- iodosodalite (Na<sub>4</sub>Al<sub>3</sub>Si<sub>3</sub>O<sub>12</sub>I): DD-r²SCANH with spin-orbit coupling calculated E<sub>g</sub> 7.32 eV
- MoO3·H2O (space group P1): r²SCAN+rVV10 enthalpy of formation -1.64 eV per atom [experimental value: H2MoO4 (P-1): formation enthalpy -256.9 kcal/mol (298 K, white form)]